compound	space group	case	functional	remark	result
AlN	-	Tc_Al center, charge +1, spin 1/2, about Cs symmetry, nucleus: Al with 4 N at 1.89 to 1.91 Å, 3.22 Å from the atom with the most spin	DFT-HSE06	-	aluminum-27 nuclear quadrupole coupling eQV_zz/h -1.59 MHz; nuclear quadrupole coupling asymmetry η 0.83; Voronoi atomic spin population ρ 0.005 electrons; s-projected spin magnetization within the atom's PAW sphere 0.001 electrons; atomic p spin population ρ_p (PAW sphere) 0.003 electrons; d-orbital spin population in the atom's PAW sphere 0.001 electrons
θ-Al2O3	C2/m	F on O's site next to interstitial H, charge -1, spin 1/2, on the O site with 3 Al at a mean 1.83 Å, about C1 symmetry, nucleus: Al with 6 O at 1.79 to 2.03 Å, 3.24 Å from the atom with the most spin	PBEsol on HSE06 geometries	this charge is never the stable one	aluminum-27 nuclear quadrupole coupling eQV_zz/h -7.14 MHz; Voronoi atomic spin population ρ 0.013 electrons